DFT results

With WC, we obtain for Ba2P (Pnnm) a computed electronic band gap of 0.0 eV.
With PET-OMat-S (machine-learned potential), we obtain for TiV2TaC4 (R3m) (remark: without LO-TO splitting) a highest phonon wavenumber at q = 0 (without LO–TO splitting) of 695 cm-1.
With r2SCAN meta-GGA, we obtain for La6CuNi3 (Amm2) a formation energy of -0.1 eV per atom.
Calculations on AlSiS3 (C2/m) with HSE06+D3(BJ) yield an effective mass of electrons of 0.40 mₑ.
With DFT (PBEsol), we obtain for PbCd5Se6 (R3) a formation energy of -0.5 eV per atom.
With HSE06 hybrid DFT, we obtain for Y2CS (R3m) (ε_biax = -2.25% in the (11-20) plane) a computed smallest direct gap of 0.966 eV.
Calculations on TeSO6 (R-3) with AFQMC yield an E_coh per atom of 3.298 eV per atom.
Calculations on In4BAs5 (R3m) with HSE06 hybrid DFT yield a volume of 26 Å³ per atom.
With HSE06 hybrid DFT, we obtain for Al2O3 (R3m) (biaxially strained by +3% in the (0001) plane, cell otherwise fixed) a computed smallest direct gap of 5.386 eV. Measurements on unstrained Al2O3 (α, R-3c) find a band gap of 8.8 eV (direct).
Calculations on Al2BP2As (P3m1) with DFT-LDA yield an effective mass of electrons of 0.34 mₑ.
Calculations on Pd3PtGeSi3 (P4mm) with r2SCAN meta-GGA yield a density of states within about 0.2 eV of the Fermi energy of 0.325 states/eV per atom.
Calculations on Cu2ZnGeTe4 (I-4) (under uniaxial strain of +1% in the [100] direction) with r2SCAN meta-GGA yield a lowest ω_opt(Γ) (< 0 if imaginary) of 56.41 cm-1.